Calculated properties

the reaction HCOOH* → COOH* + H* on Mo(110) precovered with 2.7 CH2CHCH2 per nm², 1.12 nm² cell by rev-vdW-DF2 (remark: not checked against measurements) => reaction energy (each species adsorbed separately) -0.57 eV
dissociation of adsorbed OH into adsorbed H and O on Rh(100) by rev-vdW-DF2 (remark: not checked against measurements) => reaction energy (each species adsorbed separately) 0.03 eV
Cp_ad → CHCHCHCHCH_ad reaction on the (100) face of Ir by RPBE//rev-vdW-DF2 (remark: not checked against measurements) => reaction energy (each species adsorbed separately) 0.38 eV
surface reaction MoO2Br2_ads → MoOBr2_ads + O_ads on tetragonal MoSi2(110) terminated by both Mo and Si atoms by RPBE//rev-vdW-DF2 (remark: this method puts whole depositions too far uphill) => reaction energy (each species adsorbed separately) -0.14 eV
Al(C2H5)F2* → Al(C2H5)F* + F* step on Al-terminated D0₂₃-ZrAl3(110) by optB88-vdW//rev-vdW-DF2 (remark: this method puts whole depositions too far uphill) => reaction energy (each species adsorbed separately) 0.28 eV
the reaction CH3CH* → CH3* + CH* on Al-terminated NiAl(100) by RPBE//rev-vdW-DF2 (remark: not checked against measurements) => reaction energy (each species adsorbed separately) -0.43 eV
β-Si3N4(0001) surface with 6.0 NH2/nm² and 6.0 NH/nm², reaction N-SiH(NMe2)2* + NH2 → N-SiH(NH2)(NMe2)* + NMe2 (ligand's substitution by a radical; following N-H* + SiH(NMe2)3 → N-SiH(NMe2)2* + HNMe2; the grafted Si is bonded to one NH of the surface), 1.50 nm² supercell by r2SCAN+rVV10 (remark: not checked against measurements) => reaction energy (from the separated reactants to the separated products) -0.60 eV, reaction energy (from the separated reactants to the adsorbed products, before desorption) -1.01 eV, desorption energy of the gaseous product 0.41 eV
reaction Al(acac)I* → Al(acac)* + I* on Al-terminated Ni2Al3(10-11), acac: acetylacetonate by RPBE//rev-vdW-DF2 (remark: this method puts whole depositions too far uphill) => reaction energy (each species adsorbed separately) -0.06 eV